DFT results

Calculations on La2CuAl (P4/mmm) (-1% uniaxial strain along [001]) with PET-OMAD-S (machine-learned potential) (remark: doubtful: it relaxed to a cell whose proportions differ from the given one's by over 8%) yield a strain energy of 0.185 meV/atom and a uniaxial stress (tension positive) of -0.270 GPa.